| Formula | Symmetry | Method | Result |
|---|---|---|---|
| Au₃GeSb | C2/m | r2SCAN | unscreened free-carrier plasma energy ħω_p 4.45 eV; minimum unscreened plasma energy over polarizations 3.50 eV; lowest plasmon frequency 11.99 eV; −ε′/ε″ (633 nm) 0.34; solar absorptance of an opaque sample 34 %; light transmittance τ_v of a 10 nm layer 18 % |
| TaBSe | R-3m | r2SCAN+rVV10 | unscreened free-carrier plasma energy ħω_p 2.93 eV; minimum unscreened plasma energy over polarizations 0.59 eV; lowest plasmon frequency 22.88 eV; solar absorptance of an opaque sample 55 %; light transmittance τ_v of a 10 nm layer 38 %; hyperbolic bandwidth 0.06 eV |
| CaY₃Pt₄ | I4/mmm | r2SCAN | unscreened free-carrier plasma energy ħω_p 6.38 eV; minimum unscreened plasma energy over polarizations 6.29 eV; lowest plasmon frequency 10.95 eV; −ε′/ε″ (633 nm) 0.55; solar absorptance of an opaque sample 37 %; light transmittance τ_v of a 10 nm layer 42 % |
| La₃RuTl | P6₃/m | r2SCAN | unscreened free-carrier plasma energy ħω_p 1.89 eV; minimum unscreened plasma energy over polarizations 1.76 eV; lowest plasmon frequency 10.18 eV; −ε′/ε″ (633 nm) 0.22; solar absorptance of an opaque sample 41 %; light transmittance τ_v of a 10 nm layer 28 % |
| Zn₈GaAl₂ | C2/m | r2SCAN | unscreened free-carrier plasma energy ħω_p 10.48 eV; minimum unscreened plasma energy over polarizations 9.74 eV; lowest plasmon frequency 13.33 eV; −ε′/ε″ (633 nm) 2.8; solar absorptance of an opaque sample 10 %; light transmittance τ_v of a 10 nm layer 17 % |
| CaSn₅ | Cmmm | r2SCAN | unscreened free-carrier plasma energy ħω_p 5.96 eV; minimum unscreened plasma energy over polarizations 5.32 eV; lowest plasmon frequency 13.27 eV; −ε′/ε″ (633 nm) 1.1; solar absorptance of an opaque sample 21 %; light transmittance τ_v of a 10 nm layer 19 % |
| V₄MoAl | P4/mmm | r2SCAN | unscreened free-carrier plasma energy ħω_p 3.58 eV; minimum unscreened plasma energy over polarizations 2.19 eV; lowest plasmon frequency 15.81 eV; −ε′/ε″ (633 nm) 0.17; solar absorptance of an opaque sample 39 %; light transmittance τ_v of a 10 nm layer 18 % |
| Mg₄Rh₂AgAu | R-3m | r2SCAN | unscreened free-carrier plasma energy ħω_p 5.98 eV; minimum unscreened plasma energy over polarizations 5.84 eV; lowest plasmon frequency 10.91 eV; −ε′/ε″ (633 nm) 0.83; solar absorptance of an opaque sample 31 %; light transmittance τ_v of a 10 nm layer 40 % |
| LaAsO | P21/m | r2SCAN | unscreened free-carrier plasma energy ħω_p 2.08 eV; minimum unscreened plasma energy over polarizations 0.36 eV; lowest plasmon frequency 14.11 eV; solar absorptance of an opaque sample 68 %; light transmittance τ_v of a 10 nm layer 79 %; hyperbolic bandwidth 0.93 eV |
| HfAuB | Cmcm | r2SCAN | unscreened free-carrier plasma energy ħω_p 4.45 eV; minimum unscreened plasma energy over polarizations 2.26 eV; lowest plasmon frequency 16.36 eV; solar absorptance of an opaque sample 49 %; light transmittance τ_v of a 10 nm layer 28 %; hyperbolic bandwidth 0.15 eV |
| Hf₂Ta₂Ru | I4/mmm | r2SCAN | unscreened free-carrier plasma energy ħω_p 5.16 eV; minimum unscreened plasma energy over polarizations 2.79 eV; lowest plasmon frequency 20.21 eV; solar absorptance of an opaque sample 40 %; light transmittance τ_v of a 10 nm layer 21 %; hyperbolic bandwidth 0.00 eV |
| MgRh₄Se₈ | F-43m | r2SCAN | unscreened free-carrier plasma energy ħω_p 1.60 eV; lowest plasmon frequency 19.93 eV; solar absorptance of an opaque sample 60 %; light transmittance τ_v of a 10 nm layer 30 %; avg. Im ε_inter for λ from 800 to 2500 nm 9.7 |
| Li₃Au₃In₂ | R3m | r2SCAN | unscreened free-carrier plasma energy ħω_p 6.48 eV; minimum unscreened plasma energy over polarizations 5.66 eV; lowest plasmon frequency 8.58 eV; −ε′/ε″ (633 nm) 0.79; solar absorptance of an opaque sample 24 %; light transmittance τ_v of a 10 nm layer 28 % |
| CaMg₄Ir | Pmma | r2SCAN | unscreened free-carrier plasma energy ħω_p 3.90 eV; minimum unscreened plasma energy over polarizations 3.09 eV; lowest plasmon frequency 10.24 eV; −ε′/ε″ (633 nm) 0.85; solar absorptance of an opaque sample 32 %; light transmittance τ_v of a 10 nm layer 39 % |
| MgGa₂Al | P4/mmm | r2SCAN | unscreened free-carrier plasma energy ħω_p 10.81 eV; minimum unscreened plasma energy over polarizations 10.35 eV; lowest plasmon frequency 14.01 eV; −ε′/ε″ (633 nm) 1.4; solar absorptance of an opaque sample 13 %; light transmittance τ_v of a 10 nm layer 9 % |
| Y₂GaSe | Cmcm | r2SCAN | unscreened free-carrier plasma energy ħω_p 3.09 eV; minimum unscreened plasma energy over polarizations 2.38 eV; lowest plasmon frequency 15.59 eV; solar absorptance of an opaque sample 52 %; light transmittance τ_v of a 10 nm layer 42 %; hyperbolic bandwidth 0.00 eV |